{"compound": "Hg₂Sn₂BiAs₃", "space_group": "C2, monoclinic", "method": "HSE06 hybrid DFT", "remark": "doubtful: it includes the strain energy of another functional's geometry", "mixing enthalpy with respect to I4̄2d HgSnAs₂ and I4̄2d HgSnBi₂ [meV per atom]": 21.14}